r2SCAN meta-GGA run on Nb1 O4 Si1 (P1) finished: V/N = 12.3 A^3/atom
r2SCAN meta-GGA run on CaTi2VN4 (P2/c) finished: maximum local moment m_max = 1.42 μB, μ0M = 0.00 T, absolute spin polarisation at the Fermi level = 0.00 %, energy of the lowest non-ferromagnetic order relative to the ferromagnetic state = -223 meV per magnetic atom
r2SCAN meta-GGA run on Al1 Ni2 Si1 (P6_3/mmc) finished: magnetic moment = 0.00 μB/atom
DFT (PBEsol) run on B1 Fe1 La1 N3 Sr1 Ti1 (P4/nmm) finished: bulk modulus = 141 GPa
r²SCAN+U run on Cs1 Cu1 F4 (C2/c) finished: magnetic moment = 0.00 μB/atom
r²SCAN+rVV10 run on Co1 Ir2 S5 (C2/m) finished: maximum local moment m_max = 1.48 μB, μ0M = 0.00 T, absolute spin polarisation at the Fermi level = 0.00 %, energy of the lowest non-ferromagnetic order relative to the ferromagnetic state = -97 meV per magnetic atom
r²SCAN+rVV10 run on NbCrP3 (C2/m) finished: formation energy = -0.59 eV atom⁻¹
r2SCAN meta-GGA run on As2 Ba1 Ti1 (I-4m2) finished: V/N = 27.8 A^3/atom
HSE06 hybrid DFT run on Li4 O5 Se1 (I4/m) finished: calculated direct band gap = 4.18 eV
r²SCAN+rVV10 run on Cd1 Mo1 Te2 (Cm) finished: V/N = 30.9 A^3/atom
r2SCAN meta-GGA run on CsRb3KBaMg8Ga8(NO)F48·2H2O (P1) finished: magnetic moment = 0.00 μB/atom
r2SCAN meta-GGA run on C1 Ga7 (P-1) finished: formation energy = 0.04 eV atom⁻¹
HSE06 hybrid DFT run on Be1 Cu3 O5 Zn1 (P4_2mc) finished: average altermagnetic spin splitting (HSE06) = 0.305 eV
r2SCAN meta-GGA run on Al1 Ge1 Mn2 (I4/mmm) finished: bulk modulus = 105 GPa
r2SCAN meta-GGA run on Au1 Ca1 F1 S1 (Cmme) finished: magnetic moment = 0.00 μB/atom
r²SCAN+rVV10 run on Bi1 Ga1 Mn2 Te4 Zn2 (R3m) finished: calculated bandgap = 0.44 eV